Calculated properties

- Ti5VC3 (space group Cmmm), neutral V vacancy, 36-atom cell: LDA DOS within ~0.4 eV of E_F 0.769 states/eV per atom
- MoLuRa2O6 (space group Fm-3m): HSE06 DOS within ~0.2 eV of E_F 0.341 states/eV per atom
- In4AlP4As (space group I-4m2): PBEsol unit cell dimension a 4.127 angstrom, c 29.13 angstrom, ρ 4.586 g cm⁻³, mean nearest-neighbour (NN) spacing 2.507 angstrom, minimum atomic pair distance r_min 2.408 angstrom
- CuCdGaS3 (space group Cm): PBEsol formation enthalpy -0.6 eV per atom
- Bi2SnHg (space group Fm-3m), (110) surface plane, 8.1 Å film: HSE06 computed energy gap 0.0 eV
- eulytite (bismuth orthosilicate), Zn_Bi defect, 1 in 8: SevenNet-l3i5 (machine-learned potential) ΔE_sub 2.0 eV
- Ga4Se3S (space group Pmc2_1), 2D form, 1 layer: r²SCAN+D4 formation enthalpy -0.7 eV per atom
- ReSeTe (space group F-43m): r2SCAN formation enthalpy -0.3 eV per atom